DFT results

PdTi6Sb (Pm-3) | HSE | bulk modulus B0: 139 GPa
ordered Hf0.75Zr0.25Fe (P4/mmm), (110) facet, 11.0 Å slab | r²SCAN | workfunction: 4.34 eV
MnCo3Ga4 (P4/mmm) | r²SCAN (remark: doubtful) | density of states within about 0.4 eV of the Fermi energy: 0.424 states/eV per atom | electron spin polarization in an energy window around EF: -7.06 % | maximum local spin moment: 3.262 Bohr magnetons
CaNi2P4 (Fddd), (010) surface, 4.6 Å film | PBEsol+DMFT | largest long-lived d-shell local moment in the paramagnetic state: 0.044 Bohr magnetons | largest equal-time local magnetic moment of any d shell: 0.943 Bohr magnetons | m*/m_band: 1.121
CuBaSi (P4/nmm), neutral interstitial H atom (H_i), vs. pure elements, 24 atoms/cell | HSE (remark: doubtful: it includes the strain energy of another functional's geometry) | formation energy: -0.23 eV
PtCo4Ir2 (Imm2), (100) facet, 6.5 Å slab | GGA-PBEsol (remark: doubtful) | magnetic moment per atom: 1.04 Bohr magnetons per atom
hexagonal Sb2Te (P-3m1), I substituting for Te (6-fold site), 1 in 12 | r2SCAN+rVV10 | density of states within about 0.4 eV of the Fermi energy: 0.313 states/eV per atom
BiMgO3 (R3), substitutional Sc on the Mg site (ScMg) (site 2 of 2), 1/8 substitution | GGA-PBEsol | ΔE_sub: -2.61 eV